First-principles data

Calculations on BaCaPt2Sn4 [Amm2, no. 38] with r2SCAN meta-GGA yield a Pt–Sn nearest-neighbor distance of 2.75 angstrom, a Ba–Pt nearest-neighbor distance of 3.27 angstrom and a Ca–Pt nearest-neighbor distance of 3.27 angstrom. With r2SCAN+rVV10, we obtain for Rb3AuCl2 [I4/mmm, no. 139] a Rb–Cl nearest-neighbor distance of 3.26 angstrom and a Rb–Au nearest-neighbor distance of 3.32 angstrom. Calculations on Ta2VSi2 [P4/mbm] with r2SCAN meta-GGA yield a distance between nearest silicon atoms of 2.38 angstrom, a Ta–Si nearest-neighbor distance of 2.54 angstrom and a V–Si nearest-neighbor distance of 2.54 angstrom. With r2SCAN meta-GGA, we obtain for Sc2V3Ge4 [P2_1/c, no. 14] a V–Ge nearest-neighbor distance of 2.46 angstrom and a Sc–Ge nearest-neighbor distance of 2.72 angstrom. Calculations on Ba2(ClO2)4·7H2O [C2/c, no. 15] with r2SCAN+rVV10 yield a H–O nearest-neighbor distance of 0.97 angstrom, a Cl–O nearest-neighbor distance of 1.57 angstrom and a Ba–O nearest-neighbor distance of 2.75 angstrom. Calculations on SrGeMoO5 [C2/c, no. 15] with r2SCAN+U yield a Ge–O nearest-neighbor distance of 1.76 angstrom, a Mo–O nearest-neighbor distance of 1.92 angstrom and a Sr–O nearest-neighbor distance of 2.52 angstrom. With r2SCAN meta-GGA, we obtain for CsLi3(NO3)4 [R32, no. 155] a N–O nearest-neighbor distance of 1.24 angstrom, a Li–O nearest-neighbor distance of 2.05 angstrom and a Cs–O nearest-neighbor distance of 2.89 angstrom. With r2SCAN meta-GGA, we obtain for La8SnGe5 [I-4] a La–Ge nearest-neighbor distance of 3.08 angstrom and a La–Sn nearest-neighbor distance of 3.19 angstrom.